Within DFT-r2SCAN, Si: silicon with 3 Si and 1 H added, in charge state +1, structure e9d708 is found to have an energy from the start of -0.92 eV.

Within PBEsol, MgO: MgO with 1 B, 1 O and 2 H added, and 2 Mg removed, in charge state −1, structure f8a0fe is found to have an energy from the start of -6.81 eV.

Within DFT-r2SCAN, MoS2: monolayer MoS2 with 1 Cl and 1 H added, and 1 S removed, structure 472f86 is found to have an energy from the start of -0.30 eV.

In2O3: In2O3 with 4 F added and 1 O removed, in charge state −1, structure 9b08a3 was studied in PBEsol, where its energy from the start equals 0.23 eV.

Within PBEsol, Al2O3: α-Al2O3 with 1 C, 1 Mg and 2 H added, and 2 Al removed, in charge state +2, structure e4a718 is found to have an energy from the start of -0.21 eV.

Within PBEsol, SiO2: α-quartz with 1 N and 1 O added, structure a8b9a8 is found to have an energy from the start of -0.64 eV.

HfO2: the (−111) surface of monoclinic HfO2 with 1 C, 1 O and 2 H added, structure 26279b was studied in PBEsol, where its energy from the start equals -3.58 eV.

ZrO2: monoclinic ZrO2 with 2 C and 1 Y added, and 1 Zr removed, in charge state −1, structure 1041e8 was studied in DFT-r2SCAN, where its energy from the start equals -4.06 eV.

Within PBEsol, GaN: GaN with 1 Al and 2 H added, and 1 Ga removed, in charge state +2, structure d421bd is found to have an energy from the start of -0.12 eV.

Within DFT-r2SCAN, SiC: 4H-SiC with 2 N and 1 Si added, structure 20e8f4 is found to have an energy from the start of -4.82 eV.

Within PBEsol, AlN: AlN with 1 C, 2 Sc and 1 H added, and 2 Al and 1 N removed, in charge state +1, structure ee4f73 is found to have an energy from the start of -0.77 eV.

Ge: germanium with 1 B and 1 N added, and 3 Ge removed, in charge state −1, structure c3bbf3 was studied in DFT-r2SCAN, where its energy from the start equals -0.25 eV.